With r2SCAN meta-GGA, we obtain for Fe$_2$RhPt [Cmmm, No. 65] an electric field gradient (EFG) V$_{zz}$ at platinum nuclei of -6.39 ×10²¹ V/m² and a platinum electric field gradient (EFG) asymmetry parameter of 0.49.
Calculations on LaCeZn$_2$As$_2$O$_2$ [P4mm, No. 99] with r2SCAN meta-GGA yield an electric field gradient (EFG) V$_{zz}$ at lanthanum nuclei of 8.42 ×10²¹ V/m², a lanthanum electric field gradient (EFG) asymmetry parameter of 0.08, a La quadrupolar coupling magnitude of 42.0 MHz, a highest-frequency La NQR line of 8.98 MHz, an electric field gradient (EFG) V$_{zz}$ at zinc nuclei of -0.79 ×10²¹ V/m² and a zinc electric field gradient (EFG) asymmetry parameter of 0.53.
Calculations on BaCoIrO$_6$ [P312, No. 149] with r²SCAN+U yield an electric field gradient (EFG) V$_{zz}$ at iridium nuclei of -41.1 ×10²¹ V/m², an iridium electric field gradient (EFG) asymmetry parameter of 0.06, an Ir quadrupolar coupling magnitude of 810 MHz and a highest-frequency Ir NQR line of 405 MHz.
With r²SCAN+rVV10, we obtain for RbMgHgBr$_5$ [C2/c, No. 15] an electric field gradient (EFG) V$_{zz}$ at mercury nuclei of -8.98 ×10²¹ V/m², a mercury electric field gradient (EFG) asymmetry parameter of 0.74, a Hg quadrupolar coupling magnitude of 84.0 MHz and a highest-frequency Hg NQR line of 45.7 MHz.